Crystal  Space group  Functional  VB1–VB2 splitting [eV]
C6H8Na2O11S2  P-1  r2SCAN+rVV10  0.52